underdense amorphous InGaZnO4 of density 5.53 g/cm³, In atom (neighbours O at 2.04, 2.07, 2.13 and 2.14 Å; nearest metal Ga at 3.05 Å; 2.18 Å from the defect) at an O vacancy (charge +2; the missing O was bonded to 1 In, 1 Ga and 1 Zn; nearest metals Ga at 1.8 Å, Zn at 1.8 Å, In at 2.2 Å, Zn at 2.8 Å and Zn at 3.3 Å)
functional: HSE06 on r2SCAN geometries
remark: such values missed their lab check, which had only other elements; a learned potential made the glass
¹¹⁵In NQCC (C_Q): 351 MHz
quadrupolar asymmetry parameter ηQ: 0.58